{"formula": "a free-standing (110) film of 3 cation layers cut from tetragonal (P42/nmc) Hf0.5Zr0.5O2", "case": "indexed on a 3.6 × 3.6 × 5.2 Å cell, Hf and Zr in alternate planes, bare", "xc": "PBEsol on r²SCAN+rVV10 geometries", "remark": "not checked against measurements; the film left that phase as it relaxed, and what it became depends on the search", "excess energy per surface area (mean of both faces, relative to the crystal) [J/m²]": 1.329, "energy relative to the bulk monoclinic (P21/c) phase [meV per cation]": 832.1, "magnitude of the difference between its faces' vacuum levels [eV]": 0.01}
{"formula": "cubic hafnium mononitride", "sg": "Fm-3m, cubic", "case": "vacancy-mediated migration of zinc, substitutional on the N site, paired with a N vacancy, chemical potentials limited by the elemental phases or spontaneous vacancy formation, competing compounds neglected", "xc": "optB86b-vdW on r²SCAN geometries", "remark": "the same calculation in r2SCAN missed its lab check; diffusion in real samples may be far faster", "activation energy of diffusion with equilibrium vacancies (Hf-rich) [eV]": 3.20, "activation energy of diffusion with equilibrium vacancies (N-rich) [eV]": 4.86}
{"formula": "hexagonal ruthenium metal", "sg": "P63/mmc, hexagonal", "case": "Zr substituting for Ru at the (10-12) coherent twin boundary", "xc": "RPBE on r²SCAN geometries", "remark": "not checked against measurements", "segregation energy (on the tighter site in the fault plane, negative if bound) [eV]": 0.262, "segregation energy (on the lowest site near the fault, negative if bound) [eV]": -0.967}
{"formula": "V_O in TiN(001)/m-HfO2(010)/TiN(001) with 3.7 additional O/nm²", "case": "within the monoclinic HfO2 layer, d = 4.7 Å from the electrode's outermost plane, interface 1, 3 Hf neighbours, 9.4×10¹³ cm^-2", "xc": "LAK", "remark": "one site in one model", "number of Bader electrons that the electrode gains from the defect": 1.10}
{"formula": "CH3CH2CH2(ads) → CH3CH2CH(ads) + H(ads) on ε-TaN(10-11) (N termination)", "xc": "r²SCAN+rVV10//rev-vdW-DF2", "remark": "not checked against measurements", "reaction energy (each species adsorbed separately) [eV]": -0.54}
{"formula": "e + CdI → Cd+ + I- + e (ion-pair production, gas phase)", "xc": "CCSD(T)//ωB97X-D3(BJ)", "remark": "not checked against measurements", "thermochemical threshold energy at 0 K [eV]": 6.88}
{"formula": "reaction Ni(Me-amd)* → Ni* + Me-amd* on Al/Ni-terminated NiAl(110) precovered with 12.8 Al per nm²", "case": "0.94 nm² cell, Me-amd: N,N'-dimethylacetamidinate", "xc": "optB88-vdW//rev-vdW-DF2", "remark": "this method puts whole depositions too far uphill", "reaction energy (each species adsorbed separately) [eV]": -0.35}
{"formula": "Me-amd* + BH* formation from BHN(C(CH3)(NCH3))(CH3)* on a (111)-oriented Rh surface", "case": "Me-amd: N,N'-dimethylacetamidinate", "xc": "rev-vdW-DF2", "remark": "this method missed its lab check; only an estimate, as no saddle converged", "activation barrier from the adsorbed reactant [eV]": 0.79}
{"formula": "wurtzite-structure GaN with 16.7% of its cation sites occupied by B", "case": "film orientation (0001), +3% biaxial strain, Ga40B8N48 simulation cell, one quasi-random structure", "xc": "r²SCAN+rVV10", "remark": "not checked against measurements", "longitudinal sound speed along c at open circuit [km/s]": 8.37}
{"formula": "the third transition state in the aqueous cleavage of the Ga-O bond of [Ga(OH)3-OSi(OH)3]⁻ (a cluster model of a silicate of Ga) by HF2⁻", "case": "3 further explicit waters, etchant at 1 mol/L, a path on which the metal first binds the new group; at this point: Ga-O breaks", "xc": "B3LYP-D4/C-PCM", "remark": "continuum solvation is poor at so high a charge", "Ga-O distance (bond to the leaving group) [Å]": 2.958, "magnitude of the imaginary frequency [cm-1]": 67}
{"formula": "InMe3 adsorbed on amorphous Si2N2O with 1.7 NH2, 3.4 OH and 3.4 NH per nm²", "case": "coverage 0.85 per nm², intact", "xc": "r²SCAN+rVV10", "remark": "one small patch, and a learned potential made the glass; the surface is metastable, as it has a lower form", "shortest bond from adsorbate In to surface O [Å]": 2.37, "largest change in In-C bond length on adsorption [Å]": 0.021}
{"formula": "gaseous RuHCl2⁺", "case": "triplet, cation of: dichlorohydridoruthenium", "xc": "r²SCAN-D4//ωB97X-D3(BJ)", "electronic energy of the quintet relative to the triplet [eV]": 0.18}
{"formula": "surface reaction SiI(ads) → I(ads) + Si(ads) on Si-terminated t-WSi2(112), t = tetragonal", "xc": "r²SCAN+rVV10//rev-vdW-DF2", "remark": "not checked against measurements", "reaction energy (each species adsorbed separately) [eV]": -0.50}
{"formula": "pristine monoclinic HfO2(-111)", "case": "surface Hf atom (bonded to 6 O, and to Cl of the adsorbate; 1.2 Å below the adsorbate-free surface's top heavy atom; one of 2 alike) beside the adsorbed product of the step HfCl3* → HfCl2* + Cl* (earlier: HfCl4 dissociates at its bond to Cl), adsorbed at an areal density of 0.76/nm²", "xc": "PBEsol ΔSCF on r²SCAN+rVV10 geometries", "remark": "its lab check passed, but had no case like this; the product may have lower forms; less sure for a transition metal in a compound", "core-level Hf 4f7/2 binding-energy shift (relative to the substrate's own line) [eV]": 0.14}
{"formula": "InGaZnO4", "sg": "P2/m", "case": "Al on Ga's site next to a vacancy of Ga, Ga and Zn ordered in rows, charge -2, spin 1/2, about Cs symmetry, nucleus: In with 6 O at 2.15 to 2.23 Å, 4.4 Å from the atom with the most spin, mean of 2 alike", "xc": "PBEsol on HSE06 geometries", "quadrupole coupling eQVzz/h of ¹¹⁵In [MHz]": 153, "net spin on the atom (in its Voronoi cell) [electrons]": 0.000}
{"formula": "AlN(0001) with θ(NH2) = 0.75 and θ(NH3) = 0.25 per top-layer Al atom", "case": "reaction N-H* + Ru(C6H6)(chd) → N-Ru(chd)(C6H6·H)* (Ru(C6H6)(chd) = (benzene)(1,3-cyclohexadiene)ruthenium), 1.00 nm² supercell, gas pressure 10 Pa", "xc": "transition-state theory on rev-vdW-DF2//r²SCAN+rVV10", "remark": "this method missed its lab check on sticking probabilities; a higher saddle may lie on the way; a lower path may exist; the polar slab has an unscreened field; the product can fall back, so it assumes a further step that takes 1 s; with estimated vibrations", "log10 of the net rate per site in s⁻¹, ignoring competing reactions (150 °C)": -40.9, "log10 of the net rate per site in s⁻¹, ignoring competing reactions (250 °C)": -36.0, "log10 of the net rate per site in s⁻¹, ignoring competing reactions (350 °C)": -32.6, "log10 of the net rate per site in s⁻¹, ignoring competing reactions (450 °C)": -30.2}
{"formula": "Ga2O3 with an amorphous structure", "case": "O atom (neighbours Ga at 1.81 Å (which has 4 O), Ga at 1.84 Å (5 O), Ga at 1.90 Å (5 O)), quenched structure 1, no defects, broadening of 1 eV, energy axis shifted so the ZnO peak matches experiment", "xc": "r²SCAN with half a core hole", "remark": "not checked against measurements; a learned potential made the glass", "peak cross-section of the O K-edge absorption (1st of 2 peaks) [Mb]": 1.42, "peak cross-section of the O K-edge absorption (2nd of 2 peaks) [Mb]": 0.82}
{"formula": "α-antimony(III) telluride", "case": "Ta_Sb defect", "xc": "HSE06 hybrid DFT", "distance from the Ta atom to its nearest neighbour, Te (charge +2) [Å]": 2.79, "displacement of the Ta atom from the lattice site (charge +2) [Å]": 0.22, "distance from the Ta atom to its nearest neighbour, Te (charge +1) [Å]": 2.80, "displacement of the Ta atom from the lattice site (charge +1) [Å]": 0.20, "distance from the Ta atom to its nearest neighbour, Te (charge 0) [Å]": 2.81, "displacement of the Ta atom from the lattice site (charge 0) [Å]": 0.19}
{"formula": "clean (111) facet of Cu", "case": "tricarbonyl(trimethylenemethane)ruthenium adsorbed on a full inhibitor layer of ethanethiol (bound by EtSH → C2H5S* + ½ H2; 6.1 per nm²), less one molecule per cell,, 1.48 nm² supercell, gas pressure 10 Pa", "xc": "transition-state theory on rev-vdW-DF2//r²SCAN+rVV10", "remark": "not checked against measurements; with estimated vibrations", "log10 of the equilibrium fractional coverage by the intact molecule, ignoring reactions (250 °C)": -10.3}
{"formula": "hydroxylated m-ZrO2(-111), bridging OH coverage 4.5 nm⁻²", "case": "reaction O-H* + Ru(tmm)(CO)3 → O-Ru(CO)3(tmm·H)* (Ru(tmm)(CO)3 = tricarbonyl(trimethylenemethane)ruthenium) at a full inhibitor layer of bis(dimethylamino)dimethylsilane (bound by SiMe2(NMe2)2 + H* → SiC4H12N* + C2H7N; 2.3 per nm²), less one molecule per cell,, 1.33 nm² supercell, gas pressure 10 Pa", "xc": "transition-state theory on optB88-vdW//r²SCAN+rVV10", "remark": "not checked against measurements; the product can fall back, so it assumes a further step that takes 1 s; with estimated vibrations", "log10 of the net rate per site in s⁻¹, ignoring competing reactions (150 °C)": -7.6, "log10 of the net rate per site in s⁻¹, ignoring competing reactions (250 °C)": -8.5, "log10 of the net rate per site in s⁻¹, ignoring competing reactions (350 °C)": -9.3}
{"formula": "an extra Mo atom in amorphous Nb2O5", "case": "charge +3, Fermi level at mid-gap, mean over cells' lowest sites", "xc": "DD-PBE0 on r²SCAN geometries", "remark": "not checked against measurements; a learned potential made the glass", "solution energy (against a free Mo atom) [eV]": -8.35}
{"formula": "the reaction Mo(PhEt)2* → Mo(cyclo[C(CHCH3)CHCHCHCHCH])(PhEt)* + H* on Mo(110) precovered with 4.6 H per nm²", "case": "1.75 nm² cell, PhEt: ethylbenzene", "xc": "rev-vdW-DF2", "C-H distance in the transition state (breaking bond) [Å]": 1.47, "magnitude of the transition state's imaginary frequency (rigid slab) [cm-1]": 889, "net Bader charge on the adsorbate in the transition state [e]": -0.79, "zero-point correction to the forward barrier [eV]": -0.15}
{"formula": "single gas-phase pair of neutral O and La atoms", "case": "lowest state found, impact parameter b = 0, vs. Ecm", "xc": "scalar-relativistic CCSD(T)", "remark": "not checked against measurements; less sure, as one determinant describes the pair poorly; the basis may hold a barely bound electron too tightly", "distance of closest approach (at 3000 eV) [Å]": 0.3123}
{"formula": "Hg substituting for Al at the Σ7 (321)[-111] symmetric tilt grain boundary in fcc Al", "case": "one Hg per 0.30 nm² of grain boundary, 0 K tensile test along the boundary normal without Poisson contraction, 52-site bicrystal, smallest width 4.9 Å, boundary separation 14 Å, strain referenced to the pristine bicrystal length, tensile positive", "xc": "RPBE", "remark": "a rearranged structure's, as it has already given way in part", "normal stress (at 21% strain) [GPa]": 4.2}
{"formula": "TiI4(g) + 2 SiH4(g) → TiSi2(s) + 2 H2(g) + 4 HI(g)", "xc": "ωB97M-V with measured sublimation enthalpies and rev-vdW-DF2's formation energy of the solid", "remark": "this method missed its lab check", "reaction enthalpy at 298 K [eV]": 1.05}
{"formula": "otherwise H-saturated 4H-SiC(0001) surface", "case": "band of the bend of SiH bonded to three C (2 modes per cell) at the reacting site before the step Cl* + H* → HCl(g) (at two neighbouring top atoms (Si-Cl and Si-H)), lateral cell size 1.0 nm²", "xc": "r²SCAN+rVV10", "remark": "not checked against measurements; less sure, as it couples to atoms that were held", "infrared intensity (per cell, field normal to the surface) [km/mol]": 0.0}
{"formula": "NCC + N⁺ + 2e⁻ channel in the electron ionization of gas-phase C2N2", "case": "parent molecule: cyanogen", "xc": "PBE0-D3(BJ)//ωB97X-D3(BJ)", "thermochemical threshold energy at 0 K [eV]": 23.31}
{"formula": "one Pd atom on free-standing monolayer 1H-MoS2 with O in place of one S of the upper face", "xc": "HSE06+rVV10 on r²SCAN+rVV10 geometries", "remark": "the same calculation in r2SCAN+rVV10 missed its lab check; the top is a crossing of two electronic states", "energy relative to the free atom (at the transition state for passing through) [eV]": 2.89, "energy relative to an adatom on the pristine sheet (at the transition state for passing through) [eV]": 5.04}
{"formula": "gas-phase dissociative ionization e⁻ + BBr3(NCMe) → BBr3 + MeCN⁺ + 2 e⁻", "case": "NCMe: acetonitrile", "xc": "B2GP-PLYP-D3(BJ)//ωB97X-D3(BJ)", "remark": "not checked against measurements", "thermochemical threshold energy at 0 K [eV]": 12.54}
{"formula": "the gas-phase protolysis WOCl4 + HI → WOCl3I + HCl", "xc": "transition-state theory with Eckart tunneling on r²SCAN-D4//ωB97X-D3(BJ)", "remark": "the same calculation in ωB97M-V missed its lab check on rates", "log10 of the rate constant in cm³ molecule⁻¹ s⁻¹ (100 °C, high-pressure limit)": -19.2, "log10 of the rate constant in cm³ molecule⁻¹ s⁻¹ (200 °C, high-pressure limit)": -18.0, "log10 of the rate constant in cm³ molecule⁻¹ s⁻¹ (300 °C, high-pressure limit)": -17.1, "log10 of the rate constant in cm³ molecule⁻¹ s⁻¹ (400 °C, high-pressure limit)": -16.5}
{"formula": "amorphous Si3N4 surface with 4.3 NH2 nm⁻² and 4.3 NH nm⁻²", "case": "reaction CoCp(CO)2 → CoC7H5O2* (in which the surface's Si-N bond parts; CoCp(CO)2 = dicarbonyl(cyclopentadienyl)cobalt), lateral cell area: 1.16 nm²", "xc": "ωB97M-V//r²SCAN+rVV10", "remark": "not checked against measurements; its edge-sharing tetrahedra may be unusually reactive; one patch of a glass that a learned potential made; the slab has a lower form", "reaction energy (from the separated reactants to the adsorbed products, with the surface annealed) [eV]": -0.66}
{"formula": "W in place of one Si atom 1.6 Å below the Ni/Si-terminated NiSi(010) surface", "case": "axes b < a < c", "xc": "RPBE on rescaled rev-vdW-DF2 geometries", "remark": "the same calculation in rev-vdW-DF2 missed its lab check on pure metals; a host atom moved far off its site; metastable, as a structure with a displaced host atom lies lower", "substitution energy (W taken from solid W, Si returned to solid Si) [eV]": 1.90, "segregation energy (from the like site 5.0 Å deep, negative if this site is favored) [eV]": -1.22}